First-principles data

Crystal; Case; Theory; Remark; Barrier for the whole wall to move one step (with oxygen staying in its cation tetrahedron) [mJ/m²]
180° domain wall on the (010) plane of Pca2_1 Zr0.75Hf0.25O2; with the tetragonal pattern kept and the polar layers in register, cations ordered with one Hf in each 12-atom cell; LDA on r2SCAN+rVV10 geometries; "not checked against measurements; may be far too low, as this method favours a form midway through the step"; 19.1